Computed values

gas-phase negative ion formation via e⁻ + SeO2 → SeO⁻ + O / B2GP-PLYP-D3(BJ)//ωB97X-D3(BJ) (remark: not checked against measurements) / 0 K thermochemical threshold energy: 2.77 eV
reaction MoCp2* → Mo(cyclo[CCHCHCHCH])(Cp)* + H* on Si-terminated tetragonal MoSi2(112) / r2SCAN+rVV10//rev-vdW-DF2 (remark: the same calculation in rev-vdW-DF2 missed its lab check; the barrier may be too low, as DFT didn't follow the whole path) / activation energy (Ea) relative to the adsorbed reactant state: 1.44 eV
In-Ga-Zn oxide (amorphous, 5:1:3 metal atomic ratio), Zn atom (bonded to 5 O; to 4 O without the defect; 3.24 Å from the defect) at an O vacancy (charge 0; the missing O was bonded to 4 In; nearest metals In at 1.7 Å, In at 1.9 Å, In at 2.1 Å, In at 2.6 Å and Zn at 3.2 Å) / r2SCAN meta-GGA (remark: not checked against measurements; a learned potential made the glass; it may ionize in a larger cell; with the core hole its sign may differ) / initial-state Zn 1s binding energy relative to the average for zinc in the defect-free film: -0.24 eV / initial-state ΔBE(Zn 1s) vs. the same atom without the defect: -0.11 eV
aqueous acid–base equilibrium [TiCl(OH)3(H2O)2] ⇌ H⁺ + [TiCl(OH)4(H2O)]⁻ / PBE0-D3(BJ)/SMD//B3LYP-D4 with 12 explicit outer waters (remark: the same calculation in ωB97M-V/SMD missed its lab check; the method's mean absolute error on like measurements is 2.2 log units) / pKa (25 °C): 3.9
reaction Ni(iPr-dad)* + O* → Ni(CH3CH(CH3)NCHCHNC(CH3)CH3)* + OH* on Ni(111), iPr-dad: 1,4-diisopropyl-1,4-diazabutadiene / optB88-vdW//rev-vdW-DF2 (remark: this method puts whole depositions too far uphill) / energy change of the surface reaction, each species adsorbed on its own: 0.25 eV
iridium (Ir) in Fm-3m, gold replacing iridium at the pure edge (1/2)⟨110⟩ dislocation, Burgers vector b = 1/2⟨110⟩, ξ = ⟨112⟩, glide on (111), linear defect density of 1 per 9.4 Å / RPBE on PBEsol geometries (remark: the same calculation in r2SCAN missed its lab check in other metals) / dislocation binding energy Eb (Eb > 0 means attraction): 0.89 eV
monoclinic (P21/c) ZrO2 with Sb on 12.5% of the cation sites and compensating vacancies on 3.12% of the O sites, stress-free, one quasi-random Zr28Sb4O62 cell / r2SCAN meta-GGA (remark: not checked against measurements) / E − E_Pca2_1: -29.6 meV per formula unit
SiClI3 adspecies on the Si termination of tetragonal WSi2(112) / r2SCAN+rVV10//rev-vdW-DF2 (remark: the same calculation in rev-vdW-DF2 missed its lab check on binding energies; an adsorbate has partly split) / harmonic Gibbs free energy of adsorption at 10 Pa and 200 °C: 0.25 eV / harmonic Gibbs free energy of adsorption at 10 Pa and 300 °C: 0.51 eV / harmonic Gibbs free energy of adsorption at 10 Pa and 400 °C: 0.76 eV
gas-phase dissociation InMe3(NHMe2) → InMe3 + HNMe2 / ωB97M-V//ωB97X-D3(BJ) (remark: not checked against measurements) / bond dissociation energy D_0: 0.80 eV
gas-phase dissociative ionization e⁻ + Ru(allyl)(CO)3 → Ru(CO)3⁺ + allyl + 2 e⁻ / B2GP-PLYP-D3(BJ)//ωB97X-D3(BJ) (remark: not checked against measurements) / 0 K thermochemical threshold energy: 10.46 eV
amorphous indium-zinc oxide (2:1 In:Zn), O atom (bonded to 3 In and 1 Zn; 3.00 Å from the defect) at interstitial H (charge +1; as a hydroxyl; nearest metals Zn at 2.3 Å, In at 2.6 Å, In at 2.6 Å, Zn at 2.6 Å and In at 2.9 Å) / r2SCAN meta-GGA (remark: not checked against measurements; a learned potential made the glass; without the cell's charged background, about 0.2 eV higher per unit of positive charge; with the core hole its sign may differ) / initial-state O 1s binding energy relative to the average for oxygen in the defect-free film: 0.46 eV / initial-state ΔBE(O 1s) vs. the same atom without the defect: -0.14 eV
CH2C(N)CH2O* → CH2C(CH2)N* + O* on Cu(111) / r2SCAN+rVV10//rev-vdW-DF2 (remark: the same calculation in rev-vdW-DF2 missed its lab check) / activation energy (Ea) relative to the adsorbed reactant state: 1.17 eV